Computed values

amorphous Ga-Zn oxide (Ga:Zn = 1:1), Zn atom (neighbours O at 1.91, 1.94 and 2.03 Å; H at 1.64 Å; nearest metal Zn at 2.99 Å; 1.64 Å from the defect) at an O vacancy with one H 4.0 Å away (charge -1; as H on metal; the missing O was bonded to 2 Ga and 2 Zn; the metals nearest to the vacant site are Ga at 1.3 Å, Zn at 1.8 Å, Zn at 2.1 Å, Zn at 3.2 Å and Zn at 3.4 Å) | DFT-r2SCAN (remark: such values missed their lab check; a learned potential made the glass; metals trap two of the electrons) | ⁶⁷Zn quadrupolar coupling constant C_Q 16.4 MHz | EFG tensor asymmetry 0.82
unsupported (101) thin film of I41/amd anatase TiO2 with a thickness of 6 metal-atom layers, 2×1 cell, bare faces, 2 aluminum in place of titanium and 1 oxygen vacancy per 39 Å² cell, dopants in the first cation layer from the surface | PBEsol on r2SCAN+rVV10 geometries (remark: not checked against measurements) | solution energy (taking up corundum and giving off rutile TiO2) 0.801 eV per Al | change in the vacuum level difference across the slab relative to the undoped slab (surface closer to the dopants minus surface farther away) -0.48 eV
ferroelectric LiTaO3, niobium-on-lithium substitution (NbLi) | DFT-r2SCAN (remark: this charge state isn't settled) | Bader charge of the Nb atom in charge state +2 2.31 e | Bader charge of the Nb atom in charge state +1 2.01 e | Bader charge of the Nb atom in charge state 0 1.72 e
Si2N2O (space group Cmc21), vacancy of O next to a vacancy of Si, in its lowest form at each charge | DFT-HSE06 (remark: the supercell may bias an open shell's anisotropy; not checked against measurements) | change in formation energy per unit tensile biaxial strain in the (001) plane for charge state -1 with the Fermi level at the valence band maximum -123 meV/% | formation energy change per unit tensile strain under [100] uniaxial stress, q = -1, E_F at the valence band maximum -2 meV/%